Crystal	Symmetry	Case	Theory	Remark	Result
(-111) facet of monoclinic HfO2 hydroxylated to 2.3 terminal and 2.3 bridging OH sites per nm²	-	band of the antisymmetric deformation of CH3 bonded to Si (4 modes per cell) at the reacting site after the step O-H* + SiMe2(NMe2)2 → O-SiMe2(NMe2)* + HNMe2, 1.3 nm² cell	r²SCAN+rVV10	such values missed their lab check in r2SCAN+rVV10; the product may have lower forms	harmonic frequency ω of the band's lowest-frequency mode 1443 cm^-1; upper end of the band's harmonic frequency range 1491 cm^-1
amorphous SiO2 with 4.1 OH per 100 Å² of surface	-	reaction O-H* + Hf(NMe2)4 → O-Hf(NMe2)3* + HNMe2 (Hf(NMe2)4 = tetrakis(dimethylamido)hafnium) at a full inhibitor layer of butanoic acid (bound by nPrCOOH + OH* → C4H7O2* + H2O; 3.4 per nm²), 1.45 nm² cell	ωB97M-V//r²SCAN+rVV10	not checked against measurements; one patch of a glass that a learned potential made; the slab has a lower form	ΔE, separated reactants → adsorbed products -1.11 eV; net reaction energy with reactants and products at infinite separation -0.84 eV
Ge(100)-(2×1) with the dangling bond of each dimer atom saturated by H	-	band of the Ge-H stretch of GeH bonded to three Ge (4 modes per cell) at the reacting site before the step Ge-H* + Hf(NMe2)4 → Ge-Hf(NMe2)3* + HNMe2, 1.3 nm² cell	PBEsol	not checked against measurements; rough, from few k-points	IR intensity per cell summed over both in-plane directions 150 km/mol
a-InGaZnO4 (cooling rate 270 K/ps)	-	O atom (bonded to 3 In; 3.78 Å from the defect) at an O vacancy holding two H (charge +2; as one H on metal and a hydroxyl; the missing O was bonded to 2 In and 1 Ga; nearest metals Ga at 1.8 Å, In at 2.4 Å, Zn at 2.9 Å, In at 3.0 Å and In at 3.7 Å)	r²SCAN	not checked against measurements; a learned potential made the glass; without the cell's charged background, about 0.2 eV higher per unit of positive charge; with the core hole its sign may differ	O 1s binding energy shift in the initial-state approximation, relative to the O mean in the pristine film -0.63 eV; initial-state contribution to the O 1s binding energy shift, referenced to the same atom with no defect present -0.06 eV
redox pair [Ti(OH)3(H2O)3]⁺/[Ti(OH)3(H2O)3]⁰ (aqueous, n = 1)	-	-	PBE0-D3(BJ)/SMD//B3LYP-D4 with 12 explicit outer waters	the method's mean absolute error on like measurements is 0.19 V	standard reduction potential on the SHE scale -0.50 V
CF4/Si(100)-(2×1)-Cl (one Cl bonded to each dimer atom)	-	coverage 0.85 per nm², intact	r²SCAN+rVV10	not checked against measurements	electronic adsorption energy ΔE_ads, exothermic negative -0.16 eV
oxidative attack of H2O2 together with HCl on the Si–Si bond of the silicon model cluster Si(SiH3)2(OH)-SiH3 in water	-	3 further explicit waters, etchant at 1 mol/L, its parts already together, an alternative to the lowest path found, one-step oxidation	r²SCAN-D4/SMD//B3LYP-D4	this method missed its lab check	effective activation Gibbs energy at 25 °C (maximum rise above the lowest preceding minimum, reactants included) 70.0 kJ/mol
amorphous Si3N4 with 4.3 NH2 and 4.3 NH per nm²	-	imidazole adsorbed, 1.16 nm² cell	rev-vdW-DF2//r²SCAN+rVV10	not checked against measurements; one patch of a glass that a learned potential made; the slab has a lower form	molecular adsorption energy (negative if bound) -0.90 eV
Mo (110), bare	-	reaction MoCl5 → MoCl4* + Cl* at a full inhibitor layer of 3-hexyne (bound by hexyne → C6H9* + ½ H2; 3.3 per nm²), 1.54 nm² cell, gas at 10 Pa	transition-state theory on optB88-vdW//r²SCAN+rVV10	not checked against measurements; each molecule is taken to wait as the bound ion; from a constrained structure, not a true saddle; the adsorbed precursor is ionized, so this holds only at about one per cell; the top may be a constrained point on the way into the layer; with estimated vibrations	k_B T² d ln k/dT for the reaction from the adsorbed state at 400 °C 0.66 eV; lg(k/s⁻¹) for the reaction starting from the adsorbed state, 400 °C 7.3; log10 of the one-way (forward) rate per site in s⁻¹ at 400 °C, with no reverse reaction 4.0
Σ65 (970)[001] symmetric tilt grain boundary in bcc W	-	-	r²SCAN	-	d_min(W-W) 2.48 Å
the gas-phase reaction MoF5(OH) → MoF5 + OH	-	-	PBE0-D3(BJ)	not checked against measurements	BDE at 298 K 270.1 kJ/mol; reaction entropy ΔS_r (298 K, 1 bar) 163 J/(mol K)
Al7BN8	Cm	Mo-on-B substitution, an ordered alloy	r²SCAN	this charge state isn't settled	net atomic charge of Mo from Bader analysis, defect charge state 0 1.56 e
Ti + Ru system (two neutral atoms in free space)	-	lowest electronic state found, positive if the Ru end is positive	scalar-relativistic r²SCAN	-	dipole moment at a separation of 0.25 Å 2.87 D; dipole moment at a separation of 0.3 Å 0.63 D; dipole moment at a separation of 0.35 Å -0.19 D; dipole moment at a separation of 0.4 Å -1.77 D; dipole moment at a separation of 0.45 Å -3.94 D; dipole moment at a separation of 0.5 Å -4.84 D
dissociation of BF2Br into BF2 and Br in the gas phase	-	-	ωB97M-V//ωB97X-D3(BJ)	not checked against measurements	dissociation energy at 0 K 4.41 eV
indium zinc oxide (amorphous, 1 In per 3 Zn)	-	O atom (bonded to 1 In and 3 Zn at 1.99 to 2.17 Å), defect-free, quenched sample 3	HSE06 on r²SCAN geometries	such values missed their lab check; a learned potential made the glass	¹⁷O C_Q -2.54 MHz
*IrH(PF3)4 → *Ir(PF3)4 + *H on the Al/Ir-terminated IrAl(110) facet	-	-	RPBE//rev-vdW-DF2	no saddle, as the path falls straight to the products; further bonds break past the saddle	barrier along the proposed path, relative to the gas-phase reactant 1.14 eV
polar orthorhombic (Pca21) ZrO2 with Ga on 3.12% of the cation sites and F on 1.56% of the anion sites	-	stress-free, one quasi-random Zr31GaO63F cell, lowest unconstrained path found for polarization reversal in 32 formula units	HSE06 on r²SCAN+rVV10 geometries	-	calculated energy band gap (at the transition state) 5.73 eV
one substitutional aluminum atom on the molybdenum sublattice 4.6 Å beneath the Mo/Si-terminated (110) facet of tetragonal-phase MoSi2	-	-	rev-vdW-DF2	-	Δz of Al from the topmost clean-surface atoms (positive outward) -4.41 Å; off-centre displacement of the aluminum atom 0.15 Å; nearest Al–Si separation 2.66 Å; nearest Al–Mo separation 3.07 Å; atoms-in-molecules (AIM) charge of aluminum 1.72 e; largest atomic displacement in the host lattice 0.17 Å
β-Ga2O3 (C2/m) with Mo on 2.5% of the Ga sites (9.5×10²⁰ cm⁻³)	-	periodic array of neutral dopants, site beside 6 O, at the undoped r2SCAN lattice, no spin-orbit coupling	LAK on r²SCAN geometries	not checked against measurements	calculated mean energy of the lowest majority-spin Mo d level in the gap (above the valence band edge) 2.21 eV; calculated bottom of the lowest majority-spin Mo d level in the gap (above the valence band edge) 2.20 eV; calculated top of the lowest majority-spin Mo d level in the gap (above the valence band edge) 2.22 eV; filling of the lowest majority-spin Mo d level in the gap 100 %; share on Mo of the lowest majority-spin Mo d level in the gap 82 %
HCO adsorbed on Al/Co-terminated CoAl(110)	-	-	rev-vdW-DF2	-	shortest C-Co distance (adsorbate C, surface Co) 1.87 Å; shortest C-Al distance (adsorbate C, surface Al) 2.48 Å; shortest O-Al distance (adsorbate O, surface Al) 1.90 Å; shortest O-Co distance (adsorbate O, surface Co) 2.04 Å; C-H bond length of the adsorbed species 1.11 Å; C-O bond length of the adsorbed species 1.37 Å
In-Ga-Zn oxide (amorphous, 2:1:1 metal atomic ratio)	-	O atom (bonded to 2 In, 1 Ga and 1 Zn; 3.46 Å from the defect) at an O vacancy holding one H (charge +1; as H on metal; the missing O was bonded to 3 In and 1 Zn; nearest metals In at 1.9 Å, In at 2.2 Å, In at 2.3 Å, Ga at 3.5 Å and Zn at 3.5 Å)	HSE06 on r²SCAN geometries	such values missed their lab check; a learned potential made the glass; includes a lasting rearrangement of the glass	¹⁷O C_Q 1.56 MHz
bare α-Al2O3(0001)	-	ordered monolayer of the sulfonic acid C18H38O3S (R-SO3H → RSO3* + H*, R = octadecyl, H* on a surface anion), 3.41 molecules per nm², 2 per cell	optB88-vdW on rev-vdW-DF2 geometries	this kind of calculation missed its lab check; such changes were mostly too negative	ΔWF upon coating (vacuum-level offset, band bending not included) -0.12 eV
dissociative electron ionisation of an isolated MoHCl3 molecule giving neutral MoHCl2, Cl⁺ and 2 outgoing electrons	-	-	r²SCAN-D4//ωB97X-D3(BJ)	not checked against measurements	thermochemical threshold E_th(0 K) 17.09 eV
TaN (tantalum(III) nitride)	P-6m2	WC-type structure, in compression along [10-10], other stresses relaxed	RPBE	-	compressive true stress σ_true at 0.8% compressive strain 4.36 GPa; compressive true stress σ_true at 2% compressive strain 11.3 GPa; compressive true stress σ_true at 4% compressive strain 24.1 GPa; compressive true stress σ_true at 6% compressive strain 37.6 GPa; compressive true stress σ_true at 8% compressive strain 51.8 GPa; compressive true stress σ_true at 10% compressive strain 65.8 GPa